heavily sulfur-doped AlAs (F-43m, 1.4×10²¹ dopant atoms/cm³ on 6.25% of the arsenic sites), non-SOC calculation, ordered array of neutral impurities, host at its undoped r2SCAN lattice constants
functional: LAK on r2SCAN geometries
remark: not checked against measurements
n/N_D: 1